Computed values

| Crystal | Space group | System | Functional | Remark | Result | experiment |
|---|---|---|---|---|---|---|
| tetragonal AuBaGe3 | I4mm | - | r²SCAN | - | basal-plane ρe-ph at 300 K 15.12 μΩ·cm; phonon-induced electrical resistivity in the c direction at 300 K 77.08 μΩ·cm; electron-phonon mass enhancement parameter λ 0.405; mean free path le of conduction electrons at 300 K 10.09 nm | - |
| hexagonal CuCdBa | P-6m2 | - | r²SCAN | - | basal-plane ρe-ph at 300 K 22.06 μΩ·cm; phonon-induced electrical resistivity in the c direction at 300 K 35.35 μΩ·cm; electron-phonon mass enhancement parameter λ 0.466; mean free path le of conduction electrons at 300 K 6.875 nm | - |
| tetragonal InLaY2O | P4/mmm | with the lattice vectors of Y2ScInO | PBEsol | - | basal-plane ρe-ph at 300 K 20.29 μΩ·cm; electron-phonon mass enhancement parameter λ 0.340; mean free path le of conduction electrons at 300 K 7.566 nm | - |
| tetragonal ZrYC2 | P4/mmm | with the lattice vectors of YZrN2 | r²SCAN | - | basal-plane ρe-ph at 300 K 8.986 μΩ·cm; phonon-induced electrical resistivity in the c direction at 300 K 10.02 μΩ·cm; electron-phonon mass enhancement parameter λ 0.440; mean free path le of conduction electrons at 300 K 11.22 nm | - |
| Ti5Ir3 | P4/mmm | - | r²SCAN | - | basal-plane ρe-ph at 300 K 36.08 μΩ·cm; phonon-induced electrical resistivity in the c direction at 300 K 135.1 μΩ·cm; electron-phonon mass enhancement parameter λ 0.555; mean free path le of conduction electrons at 300 K 5.657 nm | - |
| tetragonal Ag2Sr2SiGe | P4mm | - | r²SCAN | - | basal-plane ρe-ph at 300 K 27.55 μΩ·cm; phonon-induced electrical resistivity in the c direction at 300 K 170.5 μΩ·cm; electron-phonon mass enhancement parameter λ 0.395; mean free path le of conduction electrons at 300 K 5.101 nm | - |
| tetragonal PdTa | P4/nmm | - | r²SCAN | - | basal-plane ρe-ph at 300 K 12.11 μΩ·cm; phonon-induced electrical resistivity in the c direction at 300 K 25.35 μΩ·cm; electron-phonon mass enhancement parameter λ 0.352; mean free path le of conduction electrons at 300 K 9.174 nm | - |
| TaHfInC | P-6m2 | - | r²SCAN | - | basal-plane ρe-ph at 300 K 24.51 μΩ·cm; phonon-induced electrical resistivity in the c direction at 300 K 42.78 μΩ·cm; electron-phonon mass enhancement parameter λ 0.299; mean free path le of conduction electrons at 300 K 8.493 nm | - |
| hexagonal Zn2Al4Ca3 | P-62m | with the lattice vectors of Ca3Al4Sn2 | r²SCAN | - | basal-plane ρe-ph at 300 K 40.78 μΩ·cm; phonon-induced electrical resistivity in the c direction at 300 K 17.74 μΩ·cm; electron-phonon mass enhancement parameter λ 0.433; mean free path le of conduction electrons at 300 K 6.677 nm | - |
| tetragonal Pd6MgCa | P4/mmm | - | r²SCAN | - | basal-plane ρe-ph at 300 K 13.36 μΩ·cm; phonon-induced electrical resistivity in the c direction at 300 K 12.62 μΩ·cm; electron-phonon mass enhancement parameter λ 0.250; mean free path le of conduction electrons at 300 K 13.61 nm | - |
| trigonal Au2LaBaAs2 | P-3m1 | with the lattice vectors of BaLaNi2As2 | PBEsol | - | basal-plane ρe-ph at 300 K 62.53 μΩ·cm; phonon-induced electrical resistivity in the c direction at 300 K 440.1 μΩ·cm; electron-phonon mass enhancement parameter λ 0.488; mean free path le of conduction electrons at 300 K 3.677 nm | - |
| hexagonal AlB2 | P6/mmm | - | r²SCAN | - | basal-plane ρe-ph at 300 K 4.195 μΩ·cm; phonon-induced electrical resistivity in the c direction at 300 K 3.504 μΩ·cm; electron-phonon mass enhancement parameter λ 0.473; mean free path le of conduction electrons at 300 K 27.40 nm | - |
| SrNiZnGe2 | I4mm | - | r²SCAN | - | basal-plane ρe-ph at 300 K 23.24 μΩ·cm; phonon-induced electrical resistivity in the c direction at 300 K 28.53 μΩ·cm; electron-phonon mass enhancement parameter λ 0.571; mean free path le of conduction electrons at 300 K 6.226 nm | - |
| tetragonal Ti5NbC3N3 | P4mm | - | r²SCAN | - | basal-plane ρe-ph at 300 K 23.71 μΩ·cm; phonon-induced electrical resistivity in the c direction at 300 K 29.52 μΩ·cm; electron-phonon mass enhancement parameter λ 0.686; mean free path le of conduction electrons at 300 K 4.299 nm | - |
| CaScS2 | R-3m | - | r²SCAN | - | basal-plane ρe-ph at 300 K 21.90 μΩ·cm; phonon-induced electrical resistivity in the c direction at 300 K 29.91 μΩ·cm; electron-phonon mass enhancement parameter λ 0.310; mean free path le of conduction electrons at 300 K 6.819 nm | - |
| tetragonal AgCd | P4/nmm | with the lattice vectors of AuAg | r²SCAN | - | basal-plane ρe-ph at 300 K 3.100 μΩ·cm; phonon-induced electrical resistivity in the c direction at 300 K 3.313 μΩ·cm; electron-phonon mass enhancement parameter λ 0.237; mean free path le of conduction electrons at 300 K 29.51 nm | unstrained AgCd (Pm-3m): resistivity = 6.6 μΩ cm (298 K) |
| tetragonal TiHf2C3 | I4/mmm | with the lattice vectors of Hf2ZrC3 | PBEsol | - | basal-plane ρe-ph at 300 K 30.98 μΩ·cm; phonon-induced electrical resistivity in the c direction at 300 K 28.43 μΩ·cm; electron-phonon mass enhancement parameter λ 0.307; mean free path le of conduction electrons at 300 K 11.17 nm | - |
| tetragonal InRh2Mg | P4/mmm | - | r²SCAN | - | basal-plane ρe-ph at 300 K 4.170 μΩ·cm; phonon-induced electrical resistivity in the c direction at 300 K 4.197 μΩ·cm; electron-phonon mass enhancement parameter λ 0.107; mean free path le of conduction electrons at 300 K 32.45 nm | - |
| Ti3VC2N2 | P4mm | - | PBEsol | doubtful | basal-plane ρe-ph at 300 K 27.98 μΩ·cm; phonon-induced electrical resistivity in the c direction at 300 K 105.6 μΩ·cm; electron-phonon mass enhancement parameter λ 0.681 | - |
| Nb3VSi2C2 | P3m1 | - | r²SCAN | - | basal-plane ρe-ph at 300 K 26.53 μΩ·cm; phonon-induced electrical resistivity in the c direction at 300 K 18.42 μΩ·cm; electron-phonon mass enhancement parameter λ 0.377; mean free path le of conduction electrons at 300 K 7.909 nm | - |
| AgCuAl2 | I-4m2 | - | r²SCAN | - | basal-plane ρe-ph at 300 K 8.349 μΩ·cm; phonon-induced electrical resistivity in the c direction at 300 K 10.39 μΩ·cm; electron-phonon mass enhancement parameter λ 0.446; mean free path le of conduction electrons at 300 K 10.28 nm | - |
| trigonal WZrHf2N4 | P3m1 | - | r²SCAN | - | basal-plane ρe-ph at 300 K 61.40 μΩ·cm; phonon-induced electrical resistivity in the c direction at 300 K 73.06 μΩ·cm; electron-phonon mass enhancement parameter λ 0.395; mean free path le of conduction electrons at 300 K 5.570 nm | - |
| hexagonal InCu6Mg | P-6m2 | - | r²SCAN | - | basal-plane ρe-ph at 300 K 7.503 μΩ·cm; phonon-induced electrical resistivity in the c direction at 300 K 4.670 μΩ·cm; electron-phonon mass enhancement parameter λ 0.305; mean free path le of conduction electrons at 300 K 16.94 nm | - |
| TiZrAg | I4mm | - | r²SCAN | - | basal-plane ρe-ph at 300 K 26.52 μΩ·cm; phonon-induced electrical resistivity in the c direction at 300 K 19.62 μΩ·cm; electron-phonon mass enhancement parameter λ 0.248; mean free path le of conduction electrons at 300 K 8.213 nm | - |